Simulation summary

[PBEsol] MnPt₄Ni₅ (space group P4/m), neutral vacancy on the Ni sublattice (VNi) (next to 4 Ni and 8 Pt), 30-site supercell: density of states within about 0.4 eV of the Fermi level = 1.342 states/eV per atom, spin polarisation near the Fermi level = -14.96 %, net spin moment of the cell = 22.09 μB, largest spin moment on one atom = 3.370 μB
[r²SCAN-L] B2 TiRu (space group Pm3̄m), La dopant on a Ti site (LaTi), 25% La doping: density of states within about 0.4 eV of the Fermi level = 0.533 states/eV per atom
[LDA] TiSn₂S₆ (space group P3̄1m), Sb dopant on a Sn site (SbSn), 16.7% Sb doping: density of states within about 0.4 eV of the Fermi level = 0.268 states/eV per atom
[mTASK] Ca3Pd2As4 (space group C2/m), neutral Ca-on-Pd antisite, 36-atom cell: density of states within about 0.4 eV of the Fermi level = 0.225 states/eV per atom
[r²SCAN+D3(BJ)] ordered TaSe₁.₅Te₀.₅ (space group P6̄m2), neutral vacancy on the Se sublattice (VSe) (site 2 of 3), 36-site supercell: density of states within about 0.4 eV of the Fermi level = 0.636 states/eV per atom
[HSE06] Ca₄RhPd₃ (space group P4/mmm), neutral antisite Rh on the Pd sublattice (RhPd) (site 2 of 3), 32-site supercell: density of states within about 0.4 eV of the Fermi level = 0.313 states/eV per atom
[r²SCAN+SOC] PdSe₂ (space group Pa3̄), W dopant on a Pd site (WPd), substitution level 1/8: density of states within about 0.4 eV of the Fermi level = 0.562 states/eV per atom
[r²SCAN] Ti₂MoC₂Si (space group P6₃mc), Al dopant on a Ti site (AlTi) (3-fold site), substitution level 1/16: density of states within about 0.4 eV of the Fermi level = 0.321 states/eV per atom